At the r2SCAN+rVV10 level, TbS2 (terbium disulfide) (space group P4/nmm) shows a contrast of the reflectance between polarisations at 633 nm of 52 points.
According to r2SCAN+rVV10, Sc2GeO2 (space group I4/mmm) has a contrast of the reflectance between polarisations at 633 nm of 60 points.
At the r2SCAN level, Sc5S6 (space group C2/m) shows a contrast of the reflectance between polarisations at 633 nm of 9 points, a mean ε2 of the transitions between bands from 800 to 2500 nm of 9.2, a mean absorption of a small sphere in water from 700 to 1350 nm of 29.9 μm² per μm³ and a mean absorption of a small sphere in water from 400 to 700 nm of 11.7 μm² per μm³.
At the r2SCAN+rVV10 level, In3S4 (space group P-43m) shows a contrast of the reflectance between polarisations at 633 nm of 0 points, a mean ε2 of the transitions between bands from 800 to 2500 nm of 0.5, a mean absorption of a small sphere in water from 700 to 1350 nm of 19.0 μm² per μm³ and a mean absorption of a small sphere in water from 400 to 700 nm of 2.0 μm² per μm³.
At the r2SCAN level, Ba3Ru2O9 (space group R-3c) shows a contrast of the reflectance between polarisations at 633 nm of 5 points, a mean ε2 of the transitions between bands from 800 to 2500 nm of 0.7, a mean absorption of a small sphere in water from 700 to 1350 nm of 1.06 μm² per μm³ and a mean absorption of a small sphere in water from 400 to 700 nm of 7.7 μm² per μm³.
At the r2SCAN+U level, cubic perovskite BaFeO3 (wavelength: 633, thickness: 10) shows a contrast of the reflectance between polarisations at 633 nm of 0 points, a mean absorption of a small sphere in water from 400 to 700 nm of 20.2 μm² per μm³, a mean absorption of a small sphere in water from 700 to 1350 nm of 13.7 μm² per μm³ and a mean ε2 of the transitions between bands from 800 to 2500 nm of 7.1.
According to PBEsol, RbOs2O6 (space group Fd-3m) (wavelength: 633, thickness: 10) has a contrast of the reflectance between polarisations at 633 nm of 0 points and a redness a* less yellowness b* of 78.2.
According to r2SCAN, Ho3InN (space group Pm-3m) has a contrast of the reflectance between polarisations at 633 nm of 0 points, a mean ε2 of the transitions between bands from 800 to 2500 nm of 3.4, a mean absorption of a small sphere in water from 700 to 1350 nm of 1.75 μm² per μm³ and a mean absorption of a small sphere in water from 400 to 700 nm of 14.0 μm² per μm³.
According to r2SCAN+rVV10, NaHf3S6 (space group C2/m) (wavelength: 633, thickness: 10) has a contrast of the reflectance between polarisations at 633 nm of 1 points.
According to r2SCAN, Sr3Nb4O12 (space group Im-3m) has a contrast of the reflectance between polarisations at 633 nm of 0 points and a redness a* less yellowness b* of 29.5.
According to r2SCAN, K2SnSb (space group Pbcm) (wavelength: 633, thickness: 10) has a contrast of the reflectance between polarisations at 633 nm of 5 points.
At the r2SCAN level, cubic perovskite SrNbO3 (space group Pm-3m) shows a contrast of the reflectance between polarisations at 633 nm of 0 points, a mean ε2 of the transitions between bands from 800 to 2500 nm of 0.2, a mean absorption of a small sphere in water from 700 to 1350 nm of 50.2 μm² per μm³ and a mean absorption of a small sphere in water from 400 to 700 nm of 15.7 μm² per μm³.
According to r2SCAN, AlB2 (aluminum diboride) (space group P6/mmm) has a contrast of the reflectance between polarisations at 633 nm of 32 points.
At the r2SCAN level, Sr6BiO8 (space group Fm-3m) shows a contrast of the reflectance between polarisations at 633 nm of 0 points, a mean ε2 of the transitions between bands from 800 to 2500 nm of 0.0, a mean absorption of a small sphere in water from 700 to 1350 nm of 0.237 μm² per μm³ and a mean absorption of a small sphere in water from 400 to 700 nm of 2.7 μm² per μm³.
According to r2SCAN+rVV10, Y5Bi4Se (space group I4/m) has a contrast of the reflectance between polarisations at 633 nm of 1 points.
According to PBEsol, KBa4O5 (space group Immm) (wavelength: 633, thickness: 10) has a contrast of the reflectance between polarisations at 633 nm of 5 points.